compound & space group & case & method & remark & formation energy at the VBM for charge state +3 [eV] & formation energy at the VBM for charge state +2 [eV] & formation energy at the VBM for charge state +1 [eV] & formation energy at the VBM for charge state 0 [eV] & formation energy at the VBM for charge state -1 [eV] & formation energy at the VBM for charge state -2 [eV] \\
\hline
rhombohedral LaAlO3 & #167 & Al vacancy (V_Al), in the growth that favours it most & r2SCAN with HSE06 band edges & further charges may be stable & 3.81 & 4.34 & 4.75 & 5.97 & 7.12 & 7.87 \\